Computed values

With r²SCAN, we obtain for AuO (space group No. 14) an elastic constant C44 of 25.4 GPa, an elastic constant C55 of 33.2 GPa, an elastic constant C66 of 57.6 GPa, an elastic constant C15 of 2.4 GPa, an elastic constant C25 of 1.0 GPa and an elastic constant C35 of -14.7 GPa.

With r²SCAN, we obtain for BaGaF₅ (space group No. 19) an elastic constant C11 of 50.9 GPa, an elastic constant C12 of 37.4 GPa, an elastic constant C13 of 22.3 GPa, an elastic constant C22 of 79.4 GPa, an elastic constant C23 of 36.1 GPa and an elastic constant C33 of 125 GPa.

Calculations on Ca₂CrTaO₆ (space group No. 11) with r2SCAN+U yield an elastic constant C46 of -0.6 GPa.

Calculations on TaV₅Mo₄ (space group No. 123) with r²SCAN yield an elastic constant C11 of 362 GPa, an elastic constant C12 of 159 GPa, an elastic constant C13 of 162 GPa, an elastic constant C33 of 344 GPa, an elastic constant C44 of 26.8 GPa and an elastic constant C66 of 29.4 GPa.

Calculations on Zr₂PtCu (space group No. 11) with r²SCAN yield an elastic constant C11 of 215 GPa, an elastic constant C12 of 124 GPa, an elastic constant C13 of 114 GPa, an elastic constant C22 of 228 GPa, an elastic constant C23 of 125 GPa and an elastic constant C33 of 181 GPa.

Calculations on Ta₂MoSi₆ (space group No. 21) with r²SCAN yield an elastic constant C44 of 157 GPa, an elastic constant C55 of 155 GPa and an elastic constant C66 of 162 GPa.

Calculations on P4S10 (space group P-1) with r2SCAN+rVV10 yield an elastic constant C44 of 6.0 GPa, an elastic constant C55 of 5.2 GPa, an elastic constant C66 of 6.4 GPa, an elastic constant C14 of 1.9 GPa, an elastic constant C15 of 1.8 GPa and an elastic constant C16 of 1.3 GPa.

Calculations on TiS₂ (space group No. 194) with r2SCAN+rVV10 (remark: elastically unstable) yield an elastic constant C11 of 142 GPa, an elastic constant C12 of 28.5 GPa, an elastic constant C13 of 6.3 GPa, an elastic constant C33 of 30.8 GPa and an elastic constant C44 of -5.1 GPa.